Calculated properties

crystal & space group & case & functional & remark & reciprocal of the direction-averaged inverse hole effective mass [mₑ] \\
\hline
C20H17ClN2O4 & No. 1 & under 4 GPa pressure & MGGAC & doubtful & 2.573 \\
PbMn2F6 & No. 162 & - & LMBJ & doubtful & 6.258 \\